{"compound": "Sn3GeO8", "space_group": "C2/m", "method": "PBE", "lattice parameter a [Å]": 9.412, "lattice constant b [Å]": 6.313, "cell length c [Å]": 4.754}